- clean Ni(111), ordered monolayer of the thiol C12H23F3S (R-SH → RS* + ½ H2, R = 12,12,12-trifluorododecyl), 3.21 molecules per nm², 1 per cell: optB88-vdW on rev-vdW-DF2 geometries (remark: not checked against measurements; uncertain by about 0.2 μB) coating-induced spin moment change of the ferromagnetic slab -0.7 μB per molecule